Calculated properties

melt-quenched amorphous InGaZnO₄ (quench rate 270 K/ps), O atom (bonded to 1 In, 2 Ga and 1 Zn; 3.75 Å from the defect) at an O vacancy holding two H (charge 0; as two H on metals; the missing O was bonded to 2 In and 2 Ga; nearest metals Ga at 1.8 Å, In at 2.1 Å, Ga at 2.4 Å, In at 2.5 Å and In at 3.6 Å) by LAK on r2SCAN geometries (remark: such values missed their lab check; a learned potential made the glass) → nuclear quadrupole coupling constant C_Q of ¹⁷O -2.61 MHz